Simulation summary

Calculations on a sheet of Bi2Sb2S3Se3 (Pmc21) (1 layer) with HSE06+D3(BJ) (remark: doubtful) yield a CBM depth below vacuum of 4.47 eV. Calculations on CoRh₂Sn (I4/mmm, No. 139) with PBEsol yield a volume per atom of 14.2 Å³/atom. With PET-OMat-S (machine-learned potential), we obtain for MnRh₃Ti₄ (P4/mmm, No. 123) a wavenumber of the lowest-lying optical phonon at the Brillouin zone centre (negative if imaginary) of 60.73 cm⁻¹. Calculations on NiAu4Cu3Sn4 (Pmmm) with SG4 yield an electronic density of states near the Fermi level (within about 0.4 eV) of 0.387 states/eV per atom. Calculations on Zr at the W position in beta-BW (sublattice concentration 1/14) with r²SCAN+SOC yield an electronic density of states near the Fermi level (within about 0.4 eV) of 0.348 states/eV per atom. Calculations on the (100) surface of RbCrCl3 (C2/c) (12.0 Å film) with r²SCAN+rVV10 (remark: not the ground state) yield an ionization potential (IP) of 3.85 eV. Calculations on Hf substituting for Fe in Ru2FeAl (R-3m) (1 in 8) with PBEsol+DMFT yield a largest lasting magnetic moment of any d shell in the paramagnetic regime of 2.527 μ_B and a largest instantaneous d-electron local moment of 2.773 μ_B. With r2SCAN, we obtain for the CaCuSn(101̄0) surface (P6̄2m, No. 189) (d_slab = 19.1 Å) a ⟨d_NN⟩ of 2.825 Å, a slab thickness between the outermost nuclei of 17.92 Å and a shortest interatomic distance of 2.681 Å. Calculations on Ge substituting for Ga (next to 2 As and 2 P) in Ga3Al4PAs6 (Cm) (1 in 6) with HSE06 (remark: doubtful: it includes the strain energy of another functional's geometry) yield a ΔE_sub of 1.84 eV. Calculations on neutral interstitial Rb in F₆MgMnRb₂ (P4/mmm, No. 123) (supercell size: 30 atoms, reference: pure elements) with HSE06 (remark: not the ground state; doubtful: it includes the strain energy of another functional's geometry) yield a defect formation enthalpy ΔH_f of 6.85 eV. With r2SCAN, we obtain for the (001) surface of BaMoO4 (P21/m) (7.5 Å film) a surface energy σ of 0.31 J/m². Calculations on As at the Ge position (site 8 of 8) in Ge₈SiSn₃ (Cm, No. 8) (sublattice concentration 1/24) with SCAN yield a theoretical occupied-unoccupied gap of 0.000 eV.